Within r2SCAN, substitutional Ge on the Y site complexed with H at an interstitial site in bixbyite Y₂O₃ (charge +2, C1 symmetry, local vibrational mode: the 3rd highest of 3 found about its light atoms, a bend or wag of H across its bond to O) is found to have a kinetic energy distribution (KED) fraction for the H atom in the defect of 0.94, a squared amplitude of the normalised mass-weighted eigenvector on one O atom at a distance of 0.99 Å from the defect H of 0.04 and a tilt of the defect H atom's oscillation direction away from ⟨110⟩ of 4 deg.